Computed values

With HISS+SOC, we obtain for Ti4AuAg (Cmmm) a V/N of 17 Å3/atom.
With DFT-HSE06, we obtain for Cr7Al2 (P-3m1) a V/N of 12 Å3/atom.